DFT results

DyO2H2Cl [P21/m]
functional: r2SCAN+rVV10
average Dy vibrational frequency ωav: 131 cm-1
average O vibrational frequency ωav: 437 cm-1
average H vibrational frequency ωav: 1640 cm-1
average Cl vibrational frequency ωav: 168 cm-1

skutterudite CoAs3
functional: DFT-r2SCAN
average Co vibrational frequency ωav: 269 cm-1
average As vibrational frequency ωav: 198 cm-1

Sc3AsTe3 [P63/m]
functional: r2SCAN+rVV10
mean phonon frequency: 147 cm-1
TD derived from the average phonon frequency: 283 K
largest gap in the vibrational density of states (VDOS): 0 cm-1
ZPVE: 27.4 meV per atom
specific heat cv at 298 K: 0.281 J/g·K

Ca2O2Br3 [C2/m]
functional: r2SCAN+rVV10
average Ca vibrational frequency ωav: 176 cm-1
average O vibrational frequency ωav: 377 cm-1
average Br vibrational frequency ωav: 98 cm-1

TbTlP2Se6 [P21]
functional: r2SCAN+rVV10
average Tl vibrational frequency ωav: 43 cm-1
average Tb vibrational frequency ωav: 97 cm-1
average P vibrational frequency ωav: 379 cm-1
average Se vibrational frequency ωav: 136 cm-1

AgMo3O14P2 [P21/m]
functional: r2SCAN+U
average Ag vibrational frequency ωav: 65 cm-1
average Mo vibrational frequency ωav: 274 cm-1
average P vibrational frequency ωav: 646 cm-1
average O vibrational frequency ωav: 482 cm-1

ZnAl2Te2Se2 [C2]
functional: r2SCAN+rVV10
average Zn vibrational frequency ωav: 136 cm-1
average Al vibrational frequency ωav: 298 cm-1
average Te vibrational frequency ωav: 111 cm-1
average Se vibrational frequency ωav: 144 cm-1

Y2CuS2O14Te2 [P-1]
functional: DFT-r2SCAN
average Y vibrational frequency ωav: 177 cm-1
average Cu vibrational frequency ωav: 206 cm-1
average Te vibrational frequency ωav: 185 cm-1
average S vibrational frequency ωav: 684 cm-1
average O vibrational frequency ωav: 476 cm-1

BaMnCO3F2 [P63/m]
functional: r2SCAN+U
average Ba vibrational frequency ωav: 88 cm-1
average Mn vibrational frequency ωav: 195 cm-1
average C vibrational frequency ωav: 1019 cm-1
average O vibrational frequency ωav: 507 cm-1
average F vibrational frequency ωav: 224 cm-1

BaBPO5 [P3121]
functional: DFT-r2SCAN
average Ba vibrational frequency ωav: 102 cm-1
average B vibrational frequency ωav: 823 cm-1
average P vibrational frequency ωav: 646 cm-1
average O vibrational frequency ωav: 531 cm-1

CrAlBi2O6 [R3]
functional: r2SCAN+U
average Bi vibrational frequency ωav: 100 cm-1
average Al vibrational frequency ωav: 392 cm-1
average Cr vibrational frequency ωav: 321 cm-1
average O vibrational frequency ωav: 416 cm-1

TaSb3S8 [R-3m]
functional: r2SCAN+rVV10
average Ta vibrational frequency ωav: 105 cm-1
average Sb vibrational frequency ωav: 117 cm-1
average S vibrational frequency ωav: 221 cm-1

AlNaK2F6 [Fm-3m]
functional: DFT-r2SCAN
average K vibrational frequency ωav: 126 cm-1
average Na vibrational frequency ωav: 238 cm-1
average Al vibrational frequency ωav: 467 cm-1
average F vibrational frequency ωav: 292 cm-1

ilmenite-type TaLiO3
functional: DFT-r2SCAN
average Li vibrational frequency ωav: 260 cm-1
average Ta vibrational frequency ωav: 179 cm-1
average O vibrational frequency ωav: 464 cm-1

Sm4Ge3S12 [R3c]
functional: DFT-r2SCAN
average Sm vibrational frequency ωav: 97 cm-1
average Ge vibrational frequency ωav: 213 cm-1
average S vibrational frequency ωav: 243 cm-1

AgBSe2 [P-1]
functional: r2SCAN+rVV10
average Ag vibrational frequency ωav: 84 cm-1
average B vibrational frequency ωav: 561 cm-1
average Se vibrational frequency ωav: 145 cm-1

wurtzite BeS
functional: DFT-r2SCAN
average Be vibrational frequency ωav: 509 cm-1
average S vibrational frequency ωav: 298 cm-1

CsYSe2O6 [Pa-3]
functional: DFT-r2SCAN
average Cs vibrational frequency ωav: 61 cm-1
average Y vibrational frequency ωav: 184 cm-1
average Se vibrational frequency ωav: 257 cm-1
average O vibrational frequency ωav: 396 cm-1

Tl3PO4 [P63]
functional: DFT-r2SCAN
average Tl vibrational frequency ωav: 56 cm-1
average P vibrational frequency ωav: 606 cm-1
average O vibrational frequency ωav: 449 cm-1

Nb3AsTe3 [P63/m]
functional: DFT-r2SCAN
average Nb vibrational frequency ωav: 172 cm-1
average As vibrational frequency ωav: 197 cm-1
average Te vibrational frequency ωav: 128 cm-1

VMnCuS4 [Imma]
functional: DFT-r2SCAN
average Cu vibrational frequency ωav: 145 cm-1
average Mn vibrational frequency ωav: 207 cm-1
average V vibrational frequency ωav: 188 cm-1
average S vibrational frequency ωav: 259 cm-1

AuAgS4 [P2/c]
functional: DFT-r2SCAN
average Ag vibrational frequency ωav: 69 cm-1
average Au vibrational frequency ωav: 108 cm-1
average S vibrational frequency ωav: 260 cm-1

PdCa6O8 [Fm-3m]
functional: DFT-r2SCAN
average Ca vibrational frequency ωav: 239 cm-1
average Pd vibrational frequency ωav: 239 cm-1
average O vibrational frequency ωav: 387 cm-1

RhSr2O4 [I41/acd]
functional: DFT-r2SCAN
average Sr vibrational frequency ωav: 134 cm-1
average Rh vibrational frequency ωav: 241 cm-1
average O vibrational frequency ωav: 365 cm-1

Ca2SrP2 [P-3m1]
functional: r2SCAN+rVV10
average Sr vibrational frequency ωav: 101 cm-1
average Ca vibrational frequency ωav: 184 cm-1
average P vibrational frequency ωav: 214 cm-1

Ta5Ge3 [I4/mcm]
functional: DFT-r2SCAN
average Ta vibrational frequency ωav: 133 cm-1
average Ge vibrational frequency ωav: 205 cm-1

double perovskite RuHoBa2O6
functional: DFT-r2SCAN
average Ba vibrational frequency ωav: 97 cm-1
average Ho vibrational frequency ωav: 151 cm-1
average Ru vibrational frequency ωav: 272 cm-1
average O vibrational frequency ωav: 381 cm-1

Ca3Mg2FeC6O18 [P-1]
functional: r2SCAN+U
average Ca vibrational frequency ωav: 207 cm-1
average Mg vibrational frequency ωav: 315 cm-1
average Fe vibrational frequency ωav: 199 cm-1
average C vibrational frequency ωav: 1019 cm-1
average O vibrational frequency ωav: 519 cm-1

ZrCu2TeSeS [C2/m]
functional: DFT-r2SCAN
average Cu vibrational frequency ωav: 127 cm-1
average Zr vibrational frequency ωav: 167 cm-1
average Te vibrational frequency ωav: 119 cm-1
average Se vibrational frequency ωav: 149 cm-1
average S vibrational frequency ωav: 264 cm-1

BiZn2SbO6 [R3]
functional: DFT-r2SCAN
average Bi vibrational frequency ωav: 100 cm-1
average Zn vibrational frequency ωav: 174 cm-1
average Sb vibrational frequency ωav: 233 cm-1
average O vibrational frequency ωav: 415 cm-1

BaFeB2O6 [P-1]
functional: r2SCAN+U
average Ba vibrational frequency ωav: 90 cm-1
average Fe vibrational frequency ωav: 273 cm-1
average B vibrational frequency ωav: 851 cm-1
average O vibrational frequency ωav: 461 cm-1

Ru3Mo [P-6m2]
functional: DFT-r2SCAN
average Mo vibrational frequency ωav: 168 cm-1
average Ru vibrational frequency ωav: 179 cm-1